Computed values

hexagonal CoTa3S6 (cobalt tantalum sulfide) in P6322
functional: r2SCAN
Co 3d orbital occupancy per atom: 7.6
DOS-weighted average of E − EF over occupied Co 3d states: -2.36 eV
Ta 5d orbital occupancy per atom: 4.0
S 3p orbital occupancy per atom: 4.5
DOS-weighted average of E − EF over occupied S 3p states: -4.13 eV

WRhPd in Cmcm
functional: r2SCAN
W 5d orbital occupancy per atom: 4.8
DOS-weighted average of E − EF over occupied W 5d states: -3.00 eV
Rh 4d orbital occupancy per atom: 8.2
DOS-weighted average of E − EF over occupied Rh 4d states: -3.18 eV
Pd 4d orbital occupancy per atom: 9.2
DOS-weighted average of E − EF over occupied Pd 4d states: -3.64 eV

BaBiS2F in P4/nmm
functional: r²SCAN+rVV10
Ba 5p orbital occupancy per atom: 5.9
occupied Ba 5p band center relative to the valence band maximum: -10.96 eV
Bi 6s orbital occupancy per atom: 1.9
occupied Bi 6s band center relative to the valence band maximum: -10.09 eV
Bi 6p orbital occupancy per atom: 2.0
occupied Bi 6p band center relative to the valence band maximum: -3.06 eV

HfCuZnSn in Pmmm
functional: r2SCAN
Sn 5s orbital occupancy per atom: 1.4
DOS-weighted average of E − EF over occupied Sn 5s states: -8.30 eV
Sn 5p orbital occupancy per atom: 3.2
DOS-weighted average of E − EF over occupied Sn 5p states: -3.74 eV